Simulation summary

Task: estimate the r²SCAN result for orthorhombic CuGa4RhY2 in Amm2.
Answer: interband ε2 (3 eV) 14 and interband ε2 (5 eV) 9.3

Q: What does r²SCAN give for U2Ru3Be in R-3m?
A: The interband ε2 (0.5 eV) is 94, the interband ε2 (0.75 eV) is 72, the interband ε2 (1 eV) is 70, the interband ε2 (1.25 eV) is 59, the interband ε2 (1.5 eV) is 50 and the interband ε2 (2 eV) is 39.

Task: estimate the r²SCAN result for Ru2Ir3 in P21/m.
Answer: interband ε2 (0.5 eV) 89, interband ε2 (0.75 eV) 51, interband ε2 (1 eV) 40, interband ε2 (1.25 eV) 44, interband ε2 (1.5 eV) 37 and interband ε2 (2 eV) 38

Q: What does r²SCAN give for orthorhombic Au2Ca5Pd in Pbam?
A: The interband ε2 (0.5 eV) is 63, the interband ε2 (0.75 eV) is 39, the interband ε2 (1 eV) is 34, the interband ε2 (1.25 eV) is 29, the interband ε2 (1.5 eV) is 20 and the interband ε2 (2 eV) is 9.4.

Q: What does r²SCAN give for tetragonal CaGe2NiZn in I-4m2?
A: The interband ε2 (3 eV) is 14 and the interband ε2 (5 eV) is 8.8.

Task: estimate the r²SCAN result for Ra2PtCmO6 in Fm-3m.
Answer: interband ε2 (0.5 eV) 6.4, interband ε2 (0.75 eV) 8.4, interband ε2 (1 eV) 5.5, interband ε2 (1.25 eV) 1.8, interband ε2 (1.5 eV) 1.3 and interband ε2 (2 eV) 0.36

Q: What does r²SCAN give for tetragonal B2CRh2Th in I4/mmm?
A: The interband ε2 (3 eV) is 12 and the interband ε2 (5 eV) is 7.0.

Task: estimate the r²SCAN result for ScMg5Ag4 in P4/mmm.
Answer: interband ε2 (0.5 eV) 99, interband ε2 (0.75 eV) 45, interband ε2 (1 eV) 24, interband ε2 (1.25 eV) 21, interband ε2 (1.5 eV) 18 and interband ε2 (2 eV) 15

Task: estimate the r²SCAN result for rhombohedral Ba2Ga6PtRh in R-3m.
Answer: interband ε2 (0.5 eV) 48, interband ε2 (0.75 eV) 42, interband ε2 (1 eV) 31, interband ε2 (1.25 eV) 28, interband ε2 (1.5 eV) 28 and interband ε2 (2 eV) 20

Task: estimate the r²SCAN result for tetragonal Ir2Y5Zn in I4/mcm.
Answer: interband ε2 (3 eV) 9.4 and interband ε2 (5 eV) 6.1

Task: estimate the r²SCAN result for tetragonal Be3MnTi4 in P4/mmm.
Answer: interband ε2 (0.5 eV) 49, interband ε2 (0.75 eV) 27, interband ε2 (1 eV) 27, interband ε2 (1.25 eV) 23, interband ε2 (1.5 eV) 22 and interband ε2 (2 eV) 28

Task: estimate the r²SCAN result for NiIr in P4/mmm.
Answer: interband ε2 (3 eV) 15 and interband ε2 (5 eV) 5.0